First-principles data

Crystal, Symmetry, Theory, Result
KAu₄Sn₂, "I-4c2, tetragonal", r2SCAN, DOS at the Fermi level 0.30 per eV per atom
Ti5O9, P-1, r2SCAN+U, total magnetic moment per atom 0.0 μB per atom